Computed values

We ran r²SCAN on a Cu3Au-type SnNi3(111) slab (slab thickness = 8.5 Å) and found that its work function is 4.72 eV.